Computed values

Crystal & Symmetry & Case & Theory & Calculated energy gap [eV] & experiment \\
\hline
trigonal NiPdFeMn(11-20) surface & P3m1 & 7.7 Å thin film & r2SCAN & 0.00 & - \\
tetragonal Bi2CoHf4(101) surface & I4/mcm & 11.5 Å thin film & HSE06 & 0.00 & - \\
tetragonal HgCdGeSiP4 & I-4 & - & GW (G₀W₀@HSE06) & 1.96 & - \\
cubic MoW2Nb(110) surface & F-43m & 6.7 Å thin film & HSE06 & 0.00 & - \\
orthorhombic NiAsS(010) surface & Pca21 & 5.6 Å thin film & HSE06 & 0.00 & - \\
tetragonal ZnGdAsO & P4/nmm & - & HSE06 & 1.77 & - \\
trigonal Zn3MgS3Se(11-20) surface & P3m1 & 9.7 Å thin film & HSE06 & 3.41 & - \\
Ba5SrTa2N6 & Amm2 & - & SCAN0 & 2.04 & - \\
AlB2-type TaB2(10-11) surface & P6/mmm & 8.3 Å thin film & HSE06 & 0.00 & bulk TaB2 (P6/mmm): band gap 0 eV (metallic, no gap) \\
cubic TaTlF6 & Fm-3m & - & HSE06 & 6.67 & - \\
tetragonal Au5Pd4(100) surface & I4/mmm & 8.5 Å thin film & HSE03 & 0.00 & - \\
tetragonal Fe7Si(100) surface & I4/mmm & 3.9 Å thin film & r2SCAN & 0.00 & - \\
tetragonal CuIr2O6(100) surface & P42/mnm & 4.5 Å thin film & HSE06 & 0.00 & - \\
monoclinic Mo2SeTe3 & P2/m & - & LDA & 0.58 & - \\
monoclinic Ga5InN6(100) surface & C2 & 9.7 Å thin film & r2SCAN & 1.54 & - \\
orthorhombic Cu2NiSc3(010) surface & Cmmm & 6.7 Å thin film & mBEEF & 0.00 & - \\
monoclinic ZrHfS6 & Pm & - & rev-vdW-DF2 & 1.02 & - \\
orthorhombic MgS & Cmc21 & - & TASK & 6.03 & - \\
monoclinic Sr4BaO5(010) surface & C2/m & 5.5 Å thin film & LDA & 1.07 & - \\
hexagonal Zn3NiZr2(10-10) surface & P63/mmc & 13.2 Å thin film & HSE06 & 0.00 & - \\
orthorhombic RhMnBaP2 & F222 & - & PBEsol+DMFT & 0.00 & - \\
orthorhombic Pd2Ta(010) surface & Immm & 7.7 Å thin film & HSE06 & 0.00 & - \\
tetragonal GaMn2W(110) surface & P4/mmm & 4.2 Å thin film & HSE06 & 0.00 & - \\
CaH2 & Fm-3m & - & r2SCAN & 0.57 & - \\
orthorhombic NiRuSi(100) surface & Pnma & 8.2 Å thin film & HSE06 & 0.00 & - \\
V4AuAlC2 & P-6m2 & (11-20) surface, 7.2 Å film & EV93 & 0.00 & - \\
WSi2C3 & Imm2 & (100) surface, 7.6 Å film & optB88-vdW & 0.00 & - \\
tetragonal PdNi5Ti2 & I4/mmm & - & PBEsol+DMFT & 0.00 & - \\
Tl2MnBr6 & Fm-3m & - & GW (G₀W₀@r²SCAN) & 1.74 & - \\
tetragonal SnCdK2S4(100) surface & I-4 & 7.2 Å thin film & vdW-DF2 & 1.74 & bulk SnCdK2S4 (monoclinic): band gap 2.2 eV \\
orthorhombic Ni2Gd2Mg3(110) surface & Cmmm & 11.4 Å thin film & PBEsol & 0.00 & - \\
tetragonal Rh2CsAs2(101) surface & I4/mmm & 3.8 Å thin film & PBEsol & 0.00 & - \\